| Formula | Symmetry | Theory | Highest longitudinal-optic (LO) polar mode frequency [1/cm] |
|---|---|---|---|
| orthorhombic BaAu₂GeSe₄ | I222 | r2SCAN and r2SCAN+rVV10 | 280 |
| tetragonal Sr₃Cu₂Sc₂O₅S₂ | I4/mmm | r2SCAN meta-GGA | 805 |
| rhombohedral SrFe₃(CO₃)₄ | R3 | r2SCAN+U and HSE06 | 1603 |
| trigonal BaGeRuO₆ | P312 | r2SCAN and HSE06 | 718 |
| orthorhombic Ba₄La₂Cu₆O₁₃ | Fmmm | r2SCAN and HSE06 | 676 |
| trigonal CaPdSeO₆ | P312 | r2SCAN meta-GGA | 710 |
| monoclinic Sr₂Bi₂O₂Se₃ | C2/m | r2SCAN meta-GGA | 572 |
| K2NiF4-type Ba₂ZrS₄ | - | r2SCAN and r2SCAN+rVV10 | 439 |
| trigonal Cu₂ScAlO₄ | P3̄m1 | r2SCAN meta-GGA | 807 |
| orthorhombic SrScO(BO₃) | Pnma | r2SCAN meta-GGA | 1362 |
| PbCl2-type BaBrCl | - | r2SCAN and r2SCAN+rVV10 | 189 |
| orthorhombic Na₃BeAlSi₂O₈ | P2₁2₁2 | r2SCAN meta-GGA | 1121 |
| orthorhombic Ag₃PSe₄ | Pmn2₁ | r2SCAN meta-GGA | 421 |
| K2CuF4 | Cmce | r2SCAN and HSE06 | 526 |
| MnTi2O5 | Cmcm | r2SCAN+U and HSE06 | 844 |
| cubic NaNiH₃ | Pm3̄m | r2SCAN+U and HSE06 | 1526 |
| monoclinic Y₄N₂Te₂Se | C2/m | r2SCAN meta-GGA | 652 |
| triclinic Ag₂ZnNiF₆ | P1̄ | r2SCAN+U and HSE06 | 503 |
| HfSn(BO3)2 | R-3 | r2SCAN meta-GGA | 1364 |
| LiCaMgSiN3 | C2/m | r2SCAN meta-GGA | 983 |
| rhombohedral C₈H₂Mn₂O₆ | R3̄ | r2SCAN+rVV10 and HSE06 | 3193 |
| Ba2GaSbO | P21/m | r2SCAN and r2SCAN+rVV10 | 517 |
| rhombohedral LiErSe₂ | R3̄m | r2SCAN meta-GGA | 319 |
| Ba4Au2AsP | P2/m | r2SCAN and r2SCAN+rVV10 | 224 |